Simulation summary

Within r²SCAN, Ti₂Ta₂NbB₆ in #65 is found to have an ε_2 at 0.5 eV excluding the intraband (Drude) term of 54, an ε_2 at 0.75 eV excluding the intraband (Drude) term of 45, an ε_2 at 1 eV excluding the intraband (Drude) term of 36, an ε_2 at 1.25 eV excluding the intraband (Drude) term of 30, an ε_2 at 1.5 eV excluding the intraband (Drude) term of 27 and an ε_2 at 2 eV excluding the intraband (Drude) term of 19.

Within r²SCAN, Nb₂Co₃Ni₃ in #47 is found to have an ε_2 at 0.5 eV excluding the intraband (Drude) term of 22, an ε_2 at 0.75 eV excluding the intraband (Drude) term of 29, an ε_2 at 1 eV excluding the intraband (Drude) term of 36, an ε_2 at 1.25 eV excluding the intraband (Drude) term of 46, an ε_2 at 1.5 eV excluding the intraband (Drude) term of 54 and an ε_2 at 2 eV excluding the intraband (Drude) term of 49.

Within r²SCAN, BaMgPtGe₂ in #119 is found to have an ε_2 at 3 eV excluding the intraband (Drude) term of 8.6 and an ε_2 at 5 eV excluding the intraband (Drude) term of 8.8.

Ca₅In₄Ge in #123 was studied in r²SCAN, where its ε_2 at 3 eV excluding the intraband (Drude) term equals 8.4 and its ε_2 at 5 eV excluding the intraband (Drude) term equals 4.7.

AuBi in #225 was studied in r²SCAN+rVV10, where its ε_2 at 0.5 eV excluding the intraband (Drude) term equals 34, its ε_2 at 0.75 eV excluding the intraband (Drude) term equals 24, its ε_2 at 1 eV excluding the intraband (Drude) term equals 12, its ε_2 at 1.25 eV excluding the intraband (Drude) term equals 19, its ε_2 at 1.5 eV excluding the intraband (Drude) term equals 24 and its ε_2 at 2 eV excluding the intraband (Drude) term equals 27.

Within r²SCAN, Y₃Pt₄Ga₇ in #12 is found to have an ε_2 at 3 eV excluding the intraband (Drude) term of 11 and an ε_2 at 5 eV excluding the intraband (Drude) term of 8.1.

MnPdPt₄As in #123 was studied in r²SCAN, where its ε_2 at 0.5 eV excluding the intraband (Drude) term equals 28, its ε_2 at 0.75 eV excluding the intraband (Drude) term equals 25, its ε_2 at 1 eV excluding the intraband (Drude) term equals 25, its ε_2 at 1.25 eV excluding the intraband (Drude) term equals 30, its ε_2 at 1.5 eV excluding the intraband (Drude) term equals 38 and its ε_2 at 2 eV excluding the intraband (Drude) term equals 30.

Within r²SCAN, Ta₆Mo₅Sb in #71 is found to have an ε_2 at 3 eV excluding the intraband (Drude) term of 23 and an ε_2 at 5 eV excluding the intraband (Drude) term of 18.